NaInTe<sub>2</sub> (space group I4/mcm), element: Na by PBEsol, harmonic => minimum PBEsol ω<sub>opt</sub> at Γ (< 0 if imaginary) 46 1/cm, highest Γ-point phonon frequency without LO-TO splitting (PBEsol) 188 1/cm, lowest phonon frequency at cell-doubling q-points (PBEsol, negative if imaginary) 25 1/cm, most negative imaginary-mode wavenumber calculated with the PBEsol functional (0 if none) 0 1/cm, PBEsol highest phonon frequency ω<sub>max</sub> 194 1/cm, average phonon wavenumber in GGA-PBEsol 93 1/cm
Mn<sub>2</sub>TlAsTe (space group P4/nmm) by r2SCAN+rVV10 => magnetic moment per atom 0.00 μ_B/atom
YNi4Au (space group F-43m), no spin by r²SCAN => G-modulus 74 GPa, E-modulus 192 GPa
MgIr<sub>5</sub>Be<sub>2</sub>B<sub>2</sub> (space group Cmmm) by r²SCAN => calculated bandgap 0.00 eV
Bi<sub>2</sub>Mn<sub>2</sub>Se<sub>5</sub> (space group R-3m) by r²SCAN => maximum local moment m<sub>max</sub> 4.18 μB, magnetic polarization J 0.00 T, ferromagnetic stabilization energy relative to the lowest competing magnetic order -256 meV per magnetic atom
KSiF<sub>5</sub>·H<sub>2</sub>O (space group Cm) by r2SCAN+rVV10 => magnetic moment per atom 0.00 μ_B/atom
PbFCl-type barium fluoroiodide by r²SCAN => calculated bandgap 4.53 eV
Mo4Te5Se3 (space group P3m1) by HSE06 => calculated bandgap 0.35 eV
U<sub>3</sub>Si<sub>2</sub>C (space group P4/mbm) by r²SCAN => mean atomic volume 19.9 Å^3/atom
Ca2BeReN4 (space group I-4) by r2SCAN+rVV10 => formation energy -0.89 eV/atom
Nb<sub>6</sub>SnSb (space group Pm-3) by PBE => G-modulus 59 GPa, E-modulus 159 GPa
LiGa<sub>2</sub>IBr<sub>6</sub> (space group C2) by r2SCAN+rVV10 => magnetic moment per atom 0.00 μ_B/atom
Rb2LiScCl6 (space group Fm-3m) by r2SCAN+rVV10 => magnetic moment per atom 0.00 μ_B/atom
CoCrMoO6 (space group P42nm) by r2SCAN+rVV10 => maximum local moment m<sub>max</sub> 2.22 μB, magnetic polarization J 0.00 T, ferromagnetic stabilization energy relative to the lowest competing magnetic order -9 meV per magnetic atom
Sr2RuH4 (space group I4/mmm) by HSE06 => calculated bandgap 0.21 eV
Pb<sub>2</sub>TiTcO<sub>6</sub> (space group Pnc2) by r2SCAN+U => formation energy -2.06 eV/atom